{"formula": "oxidative addition Mo(CO)5(g) + H2S(g) → MoH(SH)(CO)5(g)", "xc": "CCSD(T)//ωB97X-D3(BJ)", "remark": "the same calculation in ωB97M-V missed its lab check on activation energies; its basis overbinds saddles with such heavy atoms, so the barrier is probably too low", "activation enthalpy at 298 K (from separated reactants, singlet path) [kJ/mol]": -10.3}